First-principles data

bare α-Al2O3(0001), surface Al atom (bonded to 3 O, and to I of the adsorbate; 0.8 Å above the adsorbate-free surface's top heavy atom; one of 3 alike) beside reacted SiI4 (split into I3Si (on Al and O) and I (on Al)), coverage 0.73 per nm²; HSE06 ΔSCF on r2SCAN+rVV10 geometries (remark: its lab check passed, but had no case like this; other products may be lower); core-level Al 2p3/2 binding-energy shift (relative to the substrate's own line): 0.21 eV
pristine AlN(101̄0), surface Al atom (bonded to 4 N, and to Al of the adsorbate; 1.1 Å below the adsorbate-free surface's top heavy atom) beside intact adsorbed AlCl3, surface coverage 1.08 nm⁻²; HSE06 ΔSCF on r2SCAN+rVV10 geometries (remark: its lab check passed, but had no case like this; at best metastable, as a reacted form is lower); core-level Al 2p3/2 binding-energy shift (relative to the substrate's own line): 0.08 eV
pristine RuAl(110), surface Al atom (bonded to 6 Ru and 4 Al, and to 2 C and Ru of the adsorbate; 0.1 Å below the adsorbate-free surface's top heavy atom) beside reacted tricarbonyl(2,3-dimethylbutadiene)ruthenium (split into C8H10O2Ru (on Al and Ru) and CO (on Ru)), surface coverage 1.00 nm⁻²; r2SCAN ΔSCF on r2SCAN+rVV10 geometries (remark: its lab check passed, but had no case like this; other products may be lower); core-level Al 2p3/2 binding-energy shift (relative to the substrate's own line): 0.64 eV; initial-state part of the Al 2p3/2 shift (relative to the substrate's own line): 0.66 eV; final-state (screening) part of the Al 2p3/2 shift (relative to the substrate's own line): -0.02 eV